Computed values

CaMg3Pd4 (space group P4/mmm) | r²SCAN | ε_2 at 3 eV excluding the intraband (Drude) term 5.7 | ε_2 at 5 eV excluding the intraband (Drude) term 3.8
aluminum silicide Al5Si (space group Cmmm, No. 65) | r²SCAN | ε_2 at 3 eV excluding the intraband (Drude) term 8.9 | ε_2 at 5 eV excluding the intraband (Drude) term 1.7
ordered Zr0.75Ti0.25Rh (space group P4/mmm, No. 123) | r²SCAN | ε_2 at 3 eV excluding the intraband (Drude) term 15 | ε_2 at 5 eV excluding the intraband (Drude) term 12
ordered Ta0.4Nb0.6 (space group Fmmm, No. 69) | r²SCAN | ε_2 at 0.5 eV excluding the intraband (Drude) term 40 | ε_2 at 0.75 eV excluding the intraband (Drude) term 12 | ε_2 at 1 eV excluding the intraband (Drude) term 9.5 | ε_2 at 1.25 eV excluding the intraband (Drude) term 10 | ε_2 at 1.5 eV excluding the intraband (Drude) term 10 | ε_2 at 2 eV excluding the intraband (Drude) term 12
BaAsF (space group C2/m, No. 12) | r2SCAN+rVV10 | ε_2 at 3 eV excluding the intraband (Drude) term 5.2 | ε_2 at 5 eV excluding the intraband (Drude) term 4.8
Mg6Ni2Sn intermetallic (space group Immm, No. 71) | r²SCAN | ε_2 at 3 eV excluding the intraband (Drude) term 13 | ε_2 at 5 eV excluding the intraband (Drude) term 3.1
Sr2MgNiIn6 intermetallic (space group P-3m1, No. 164) | r²SCAN | ε_2 at 3 eV excluding the intraband (Drude) term 13 | ε_2 at 5 eV excluding the intraband (Drude) term 4.2
manganese iron boride Mn2FeB2 (space group P4/mbm, No. 127) | r²SCAN | ε_2 at 0.5 eV excluding the intraband (Drude) term 85 | ε_2 at 0.75 eV excluding the intraband (Drude) term 75 | ε_2 at 1 eV excluding the intraband (Drude) term 51 | ε_2 at 1.25 eV excluding the intraband (Drude) term 39 | ε_2 at 1.5 eV excluding the intraband (Drude) term 31 | ε_2 at 2 eV excluding the intraband (Drude) term 23
ordered ZrAs0.75P0.25 (space group P-3m1, No. 164) | r²SCAN | ε_2 at 3 eV excluding the intraband (Drude) term 13 | ε_2 at 5 eV excluding the intraband (Drude) term 9.3
La4RhGa12 intermetallic (space group Im-3m, No. 229) | r²SCAN | ε_2 at 0.5 eV excluding the intraband (Drude) term 99 | ε_2 at 0.75 eV excluding the intraband (Drude) term 47 | ε_2 at 1 eV excluding the intraband (Drude) term 35 | ε_2 at 1.25 eV excluding the intraband (Drude) term 44 | ε_2 at 1.5 eV excluding the intraband (Drude) term 35 | ε_2 at 2 eV excluding the intraband (Drude) term 31
TiNb2Pt intermetallic (space group Ama2, No. 40) | r²SCAN | ε_2 at 0.5 eV excluding the intraband (Drude) term 95 | ε_2 at 0.75 eV excluding the intraband (Drude) term 67 | ε_2 at 1 eV excluding the intraband (Drude) term 58 | ε_2 at 1.25 eV excluding the intraband (Drude) term 58 | ε_2 at 1.5 eV excluding the intraband (Drude) term 50 | ε_2 at 2 eV excluding the intraband (Drude) term 36
TiCu4ZnGa2 (space group P4/mmm) | r²SCAN | ε_2 at 3 eV excluding the intraband (Drude) term 15 | ε_2 at 5 eV excluding the intraband (Drude) term 8.8